Calculated properties

When Si_Mo in molybdenite (MoS2) (P63/mmc, hexagonal) (in the growth that favours it most) is calculated with r2SCAN+rVV10 with HSE06 band edges, the formation energy with Fermi level at valence band top (charge +1) is 3.86 eV, the formation energy with Fermi level at valence band top (charge 0) is 3.56 eV, the formation energy with Fermi level at valence band top (charge -1) is 4.00 eV and the formation energy with Fermi level at valence band top (charge -2) is 4.81 eV.